Zn migration by the interstitial mechanism in GaP [F-43m] (zinc-blende, charge +2) was studied in DFT (r2SCAN), where its migration barrier (in all three dimensions) equals 0.63 eV. Within hybrid DFT (HSE06), interstitial Hf diffusion in rutile SnO2 (q = +4) is found to have a migration barrier (along [0 0 1]) of 1.25 eV. Within DFT (r2SCAN), migration of the Zr(Ti)–V(Ti) pair in rutile TiO2 (q = -4) (remark: this method missed its lab check) is found to have a migration barrier (along [0 0 1]) of 2.09 eV. Within hybrid DFT (HSE06), interstitial Pt diffusion in α-quartz GeO2 (q = 0) is found to have a migration barrier (along [0 0 1]) of 0.72 eV. Migration of the Si(Zn)–V(Zn) pair in ZnO (q = 0) was studied in CCSD(T) embedded in RPA+ (remark: this method missed its lab check), where its migration barrier (within the (0 0 1) plane) equals 2.67 eV. Migration of the Mn(Co)–V(Co) pair in fluorite-type CoSi2 was studied in DFT (r2SCAN) (remark: The search reached its limit of time before it had tried every likely hop, so a lower path is likelier than usual), where its migration barrier (at least along [0 1 1]) equals 2.48 eV. Interstitial Pd diffusion in GaN (q = +2, unpaired electrons: 2) was studied in hybrid DFT (HSE06) (remark: If the spin changes on the way, to 0 unpaired electrons, the barrier in r2SCAN could be as low as 0.41 eV; If the spin changes on the way, to 0 unpaired electrons, the barrier in HSE06 could be as low as 0.44 eV), where its migration barrier (within the (0 0 1) plane) equals 0.63 eV. Within r2SCAN on a learned potential's paths, migration of the W vacancy in W [Pm-3n] (path: the easiest) is found to have a migration barrier of 2.37 eV. Fe migration by the interstitial mechanism in BN (zinc-blende, charge +2) was studied in RPA+ on r2SCAN's orbitals (remark: At the highest saddle the closed shell isn't the lowest electronic state; this method missed its lab check), where its migration barrier (in all three dimensions) equals 3.40 eV. Pd migration by the interstitial mechanism in HfO2 [P21/c] (monoclinic, charge +2) was studied in DFT (r2SCAN), where its migration barrier (within the (1 0 0) plane) equals 3.72 eV and its upper bound on the migration barrier (in all three dimensions) equals 3.95 eV. Interstitial Ta diffusion in Ge (q = +1, unpaired electrons: 2) was studied in RPA+ on HSE06's orbitals (remark: The program warned of gap_may_close), where its migration barrier (in all three dimensions) equals 1.23 eV. Migration of the O vacancy in perovskite LaScO3 (ion charge: -2, path: the easiest) was studied in HSE06 on a learned potential's paths, where its migration barrier equals 0.52 eV. Interstitial Cu diffusion in β-Ga2O3 (q = +1) was studied in RPA+ on HSE06's orbitals (remark: this method missed its lab check), where its migration barrier (along [0 1 0]) equals 0.15 eV. Interstitial Mg diffusion in zircon-type HfSiO4 (q = +2) was studied in RPA+ on r2SCAN's orbitals (remark: this method missed its lab check), where its migration barrier (along [0 0 1]) equals 0.34 eV. Interstitial Cu diffusion in bixbyite Sc2O3 (q = +1) was studied in hybrid DFT (HSE06) (remark: this method missed its lab check), where its migration barrier (in all three dimensions) equals 0.19 eV. Within r2SCAN+rVV10 on a learned potential's paths, Cl migration by the vacancy mechanism in K2PtCl4 [P4/mmm] (charge: -1, path: the easiest) is found to have a migration barrier of 0.55 eV.